{"formula": "NaCaSb", "sg": "F-43m", "case": "on the lattice of NaCaAs", "xc": "r2SCAN", "⟨dNN⟩ [Å]": 2.997, "mean bond length between the Sb site and its 8 nearest neighbours [Å]": 2.997}
{"formula": "HfTi2S2Se4", "sg": "P3m1, No. 156", "case": "with the lattice vectors of HfSn2S2Se4", "xc": "r²SCAN+rVV10", "⟨dNN⟩ [Å]": 2.578, "mean bond length between the Ti site and its 6 nearest neighbours [Å]": 2.579}
{"formula": "HfZrNi4B4", "sg": "Cmmm, No. 65", "case": "+2.4% [001]/[010] shear strain", "xc": "r2SCAN", "⟨dNN⟩ [Å]": 2.070, "shortest bond length from B to its first coordination sphere [Å]": 1.768, "longest center-to-vertex distance in the B coordination polyhedron [Å]": 1.778}
{"formula": "YbNi2Si2", "sg": "I4/mmm, No. 139", "case": "(100) biaxial strain, ε∥ = +1.5%, ε⊥ = 0", "xc": "r2SCAN", "⟨dNN⟩ [Å]": 2.443, "shortest bond length from Yb to its first coordination sphere [Å]": 3.057, "longest center-to-vertex distance in the Yb coordination polyhedron [Å]": 3.143}
{"formula": "zinc titanium nitride (ZnTiN2)", "sg": "I-42d, No. 122", "case": "with the lattice vectors of ZnHfN2", "xc": "r2SCAN", "⟨dNN⟩ [Å]": 2.020, "mean bond length between the Ti site and its 4 nearest neighbours [Å]": 1.977}
{"formula": "Hf2Ta3N4", "sg": "P-3m1, No. 164", "case": "with the lattice vectors of Hf2Zr3N4", "xc": "r2SCAN", "⟨dNN⟩ [Å]": 2.282, "mean distance between the Ta site and its first-shell neighbors [Å]": 2.289}
{"formula": "MgPbF6", "sg": "R-3, No. 148", "case": "with the lattice vectors of CdPbF6", "xc": "r2SCAN", "⟨dNN⟩ [Å]": 2.035, "mean bond length between the Mg site and its 6 nearest neighbours [Å]": 2.028}
{"formula": "Ag3CuCl4", "sg": "I-42m, No. 121", "case": "(100) biaxial strain, ε∥ = +3.6%, ε⊥ = 0", "xc": "HSE06", "⟨dNN⟩ [Å]": 2.519, "shortest bond length from Ag to its first coordination sphere [Å]": 2.680, "longest center-to-vertex distance in the Ag coordination polyhedron [Å]": 2.690}